Simulation summary

[r2SCAN+U+rVV10] NiCo2O6 [Cmce]: nearest neighbours (Co–O) = 1.86 Å, nearest neighbours (Ni–O) = 1.86 Å